Simulation summary

interstitial O in a-InGaZnO₄ at a reduced density of 5.24 g/cm³, at a site where it rests at charge 0 as a peroxide ion, with O bonded to Ga at 1.94 Å, Ga at 1.97 Å, and O bonded to Zn at 1.97 Å, In at 2.34 Å / DFT-r2SCAN (remark: a learned potential made the glass; not checked against measurements, and a related check on crystals missed; a single hole may be bound too weakly; one site in one model; includes a lasting rearrangement of the glass) / Ec − ε(0/-1) 0.83 eV / Ec − ε(-1/-2) 0.66 eV / acceptor ionization energy (0/-1) 0.72 eV / ε(-1/-2) − Ev 0.89 eV